anticotunnite Cs$_2$Se / r²SCAN+rVV10 / volume: 42.7 Å3/atom
trigonal Li$_2$LuON (P3m1) / r2SCAN meta-GGA / density ρ: 6.94 g/cm3 / ΔE vs. competing phases: 87 meV per atom / cohesive energy of the solid: 4.95 eV atom⁻¹
ZrGeTe3Se (P21/m) / r2SCAN meta-GGA / volume: 30.9 Å3/atom
tetragonal HgB$_2$Te$_4$ (I-4) / r2SCAN meta-GGA / volume: 26.2 Å3/atom